DFT results

We ran r²SCAN on orthorhombic In₅Co₂Y (Immm) and found that its DOS at the Fermi level is 0.47 per eV per atom. We ran r²SCAN on rhombohedral Pt₃Ni₆La₂Ca (R3̄m) and found that its DOS at the Fermi level is 0.53 per eV per atom. We ran r²SCAN on TiRuGe (Ima2) and found that its DOS at the Fermi level is 0.30 per eV per atom. We ran r²SCAN on monoclinic Cu₅Ni₆Sb (P2/m) and found that its DOS at the Fermi level is 0.50 per eV per atom.